Simulation summary

With r²SCAN, we obtain for CeCmO4 [P4/nmm, No. 129] a ΔE_f of -3.37 eV/atom. With r2SCANh, we obtain for LaNb3O6 [P6322, No. 182] a ΔE_f of -3.01 eV/atom. With r2SCAN+U, we obtain for HgNiMn2O6 [Cmcm, No. 63] a ΔE_f of -1.42 eV/atom. With r²SCAN, we obtain for Ti5O4N3 [C2/m, No. 12] a ΔE_f of -2.58 eV/atom.